Calculated properties

[r²SCAN] CoPtF6 (No. 148), biaxially strained by +0.8% in the (10-10) plane: largest spin moment on one atom = 2.690 μB, energy relative to the unstrained cell = 0.411 meV/atom, mean in-plane stress, positive in tension = 0.662 GPa
[HSE06] CaMnBr5Cl (No. 1): largest spin moment on one atom = 3.548 μB
[rVV10] CuSiO3 (copper metasilicate) (No. 51), +3% uniaxial deformation along [010] (remark: not the ground state): largest spin moment on one atom = 0.665 μB, energy relative to the unstrained cell = 10.23 meV/atom, uniaxial stress, positive in tension = 9.245 GPa
[r²SCAN] Li3UO4 (No. 139), uniaxially strained by +3% along [100], zero transverse strain: largest spin moment on one atom = 0.822 μB, energy relative to the unstrained cell = 6.210 meV/atom, uniaxial stress, positive in tension = 5.997 GPa
[r²SCAN+rVV10] K2FeGeTe4 (No. 121): largest spin moment on one atom = 3.500 μB
[GGA-PBEsol] K2MnCl4Br2 (No. 139), biaxially strained by +2.4% in the (001) plane: largest spin moment on one atom = 2.828 μB, energy relative to the unstrained cell = 1.755 meV/atom, mean in-plane stress, positive in tension = 0.423 GPa
[r²SCAN+rVV10] Cu2RuBr6 (R-3): largest spin moment on one atom = 0.676 μB
[vdW-DF-C09] CoNbVO6 (No. 1): largest spin moment on one atom = 2.527 μB
[HSE06] Ba2SrMn2O8 (No. 166), +1.5% equibiaxial strain in (0001), other strain components zero: largest spin moment on one atom = 1.627 μB, energy relative to the unstrained cell = 3.381 meV/atom, mean in-plane stress, positive in tension = 2.306 GPa
[LAK] Sc2V2O7 (No. 12): largest spin moment on one atom = 1.034 μB
[PBEsol+SOC] RuNO2F6 (No. 65), pressure: 6 GPa (remark: doubtful: differences from other cells or methods may come from unequal k-meshes, smearings or other settings): largest spin moment on one atom = 2.030 μB
[r²SCAN+SOC] VF3 (Pm-3m): largest spin moment on one atom = 1.890 μB, largest orbital moment on one atom, in size = 0.049 μB
[MVS] NaFe2IO6 (R3): largest spin moment on one atom = 4.007 μB
[vdW-DF-cx] α-molybdenum trichloride (No. 12): largest spin moment on one atom = 1.747 μB
[DD-r²SCANH] defect chalcopyrite manganese thiogallate, biaxially strained by +1.5% in the (001) plane: largest spin moment on one atom = 4.513 μB
[HSE06] Mg3Mn3Se4Te2 (No. 156), biaxially strained by +3% in the (0001) plane (remark: not the ground state): largest spin moment on one atom = 4.629 μB, energy relative to the unstrained cell = 12.20 meV/atom, mean in-plane stress, positive in tension = 2.232 GPa
[r²SCAN] BaIrPdO6 (No. 149), biaxially strained by -2.4% in the (0001) plane: largest spin moment on one atom = 1.221 μB, energy relative to the unstrained cell = 11.01 meV/atom, mean in-plane stress, positive in tension = -4.880 GPa
[LDA] CrAlSe3 (No. 36): largest spin moment on one atom = 2.772 μB
[GGA-PBEsol] CaMn2NAs (No. 63): largest spin moment on one atom = 1.744 μB
[r²SCAN+rVV10] FrMnBr3 (No. 194) (remark: not the ground state): largest spin moment on one atom = 4.589 μB
[HSE06] Cu2SnSiO6 (Pmm2), +2.25% shear strain between [100] and [010] (remark: not the ground state): largest spin moment on one atom = 0.773 μB, energy relative to the unstrained cell = 0.357 meV/atom, shear stress = 0.383 GPa
[WC] Ba2OsBiO6 (No. 148) (remark: not the ground state): largest spin moment on one atom = 1.586 μB
[r²SCAN+SOC] PbRuTeO6 (No. 149), biaxially strained by -2% in the (0001) plane: largest spin moment on one atom = 1.477 μB, largest orbital moment on one atom, in size = 0.028 μB
[HISS] Hf2ZrMoSe8 (No. 12) (remark: not the ground state): largest spin moment on one atom = 1.988 μB